Calculated properties

1. a bilayer of boron phosphide on WSSe (Se-W-S from the bottom) midway between AbA Ba and AbA Cb stacking, sites lettered from the bottom, anions in capitals, strained to a common lattice: r²SCAN+rVV10 (remark: not checked against measurements) relative energy with respect to AbA Ba stacking -4.42 meV per unit cell, interlayer spacing d (between the facing atomic planes) 3.515 Å, ΔV (top vacuum − bottom vacuum) -607.0 mV
2. a bilayer of boron phosphide on MoSSe (Se-Mo-S from the bottom) in AbA Cb stacking, sites lettered from the bottom, anions in capitals, strained to a common lattice: HSE06-D3(BJ) on r²SCAN+rVV10 geometries (remark: not checked against measurements; sensitive to the layer spacing, which this method didn't relax) relative energy with respect to AbA Ba stacking -35.41 meV per unit cell